Rb7Au4Br in Cm
functional: r²SCAN
average Bader volume of Rb: 35.0 Å^3
average Bader volume of Au: 59.5 Å^3
average Bader volume of Br: 51.5 Å^3

C17H16N4O2 in P-1
functional: r2SCAN+rVV10
theoretical VBM–CBM gap: 4.11 eV

KAmSe4 in P4/nbm
functional: r2SCAN+rVV10
first-neighbor distance r(Se–Se): 2.39 Å
d_NN(Am–Se): 3.03 Å
d_NN(K–Se): 3.39 Å

BaZnSi in P63/mmc
functional: r²SCAN
enthalpy of formation: -0.47 eV per atom

Sc6HfZr5 in C2/m
functional: r²SCAN
ρλ along the worst axis: 16.2 ×10⁻¹⁶ Ω m²

USiAsO in Pmmn
functional: r²SCAN
enthalpy of formation: -1.43 eV per atom

K2AcBiTe4 in P2/m
functional: r2SCAN shifted to the HSE06 gap + SOC
principal index of refraction at λ = 589 nm with vibration direction 8° from c: 3.33
index of refraction for b-polarized light (589 nm): 4.27
refractive index at 589 nm nearly normal to the bc plane: 3.94

Y2Ag7Al3 in P2/m
functional: r²SCAN
Y 4d PDOS at E_F (states/eV/Y atom): 0.87
Ag 4d PDOS at E_F (states/eV/Ag atom): 0.052
Al 3p PDOS at E_F (states/eV/Al atom): 0.41

Sr3MgGa in Cmcm
functional: r²SCAN
Sr 4d PDOS at E_F (states/eV/Sr atom): 0.62
Ga 4s PDOS at E_F (states/eV/Ga atom): 0.019
Ga 4p PDOS at E_F (states/eV/Ga atom): 0.94

CsHSeO3 in P-1
functional: r²SCAN
cell volume per atom: 17.9 Å3/atom

Mg5Pt6Cu in Immm
functional: r²SCAN
abs. cross section per particle volume (small sphere in water, 400–700 nm): 19 μm²/μm³
abs. cross section per particle volume (small sphere in water, 700–1350 nm): 5.5 μm²/μm³

TiV4Mo3 in P4/mmm
functional: r²SCAN
real part ε_1 of the complex permittivity for 633 nm light: -0.19
imaginary relative permittivity (2nk) at 633 nm: 28